First-principles data

Crystal & Space group & System & Functional & Remark & Result \\
\hline
TiTaWAl & P4mm, tetragonal & - & MS-PBEl & - & density of states within about 0.2 eV of the Fermi level 0.572 states/eV per atom; mean Fermi velocity 2.984 10⁵ m/s \\
Rb2Li4SbBi & Pmm2 & neutral Li-on-Sb antisite, 32-atom cell, from the pure elements & WC & doubtful: it includes the strain energy of another functional's geometry & defect formation energy 3.7 eV \\
Ag$_{2}$SnAsSe$_{4}$ & P1, triclinic & - & r2SCAN & doubtful: the cell's symmetry or starting geometry may have kept it from a lower structure & density of states within about 0.4 eV of the Fermi level 0.378 states/eV per atom \\
ilmenite-type zinc metagermanate & R-3, rhombohedral & substitutional Se impurity at the Zn site (SeZn), 1 in 8 & HSE06 & doubtful & computed widest gap near the Fermi level 2.266 eV \\
LiSbS & P2$_{1}$/m, monoclinic & (010) surface, 15.2 Å film & N12 & doubtful: the cells may differ in a second way, such as a distortion that only some of them made, so their differences needn't come from the stated change & surface energy 0.4 J/m2 \\
CaZrP & P4/nmm, tetragonal & - & r2SCAN & - & lattice constant a 4.137 Å; lattice constant c 7.747 Å; density 4.065 g/cm³; mean distance to the nearest neighbour 2.900 Å; shortest distance between two atoms 2.835 Å \\
Ag$_{5}$Al & Cmmm, orthorhombic & neutral Ag vacancy (VAg) (site 2 of 3), 36-atom cell, Ag-rich & r2SCAN & - & defect formation energy 0.8 eV \\
hexagonal perovskite cesium vanadium trichloride & - & (11-20) surface, 7.2 Å film & HSEsol & not the ground state & computed band gap 3.0 eV \\
BaMgS$_{2}$ & Pnma, orthorhombic & - & r2SCAN+rVV10 & - & volume 26 Å³/atom \\
MgAs$_{4}$ & P2$_{1}$/c, monoclinic & - & PBEsol & - & elastic Debye temperature 278.1 K \\
Zr3CoBi & P21/m & (001) surface, 13.9 Å film & HSE06 & - & computed band gap 0.0 eV \\
InGa2AlAs4 & I-42m & neutral Li interstitial, 32-atom cell, from the pure elements & MS0 & doubtful: it includes the strain energy of another functional's geometry & defect formation energy 0.3 eV \\